Q: What does ωB97M-V//ωB97X-D3(BJ) give for the gas-phase dissociative electron attachment e⁻ + ZnMe(hfac) → ZnMe + hfac⁻ (hfac: hexafluoroacetylacetonato) (remark: not checked against measurements)?
A: The thermochemical threshold at 0 K is 0.46 eV.